Computed values

| Compound | Space group | System | Functional | Result |
|---|---|---|---|---|
| orthorhombic Al<sub>6</sub>Rh<sub>2</sub>IrCo<sub>2</sub>Ru | Pmm2, orthorhombic | Pmm2 configuration, 50% heteroatomic pairs | HSE06 | density of states within about 0.4 eV of the Fermi level 0.132 states/eV per atom |
| monoclinic CrInO<sub>2</sub> | C2/m, monoclinic | - | PBEsol | density of states within about 0.4 eV of the Fermi level 0.286 states/eV per atom; largest spin moment on one atom 2.653 μB |
| Ba2Mg6Si2Ge | Cm | - | r²SCAN | density of states within about 0.4 eV of the Fermi level 0.359 states/eV per atom; energy relative to the Amm2 order 0.011 meV/atom |
| V10Ru | C2/m | -2% biaxial strain in the (001) plane | PBEsol | density of states within about 0.4 eV of the Fermi level 1.273 states/eV per atom; energy relative to the unstrained cell 6.050 meV/atom; mean in-plane stress, positive in tension -3.896 GPa |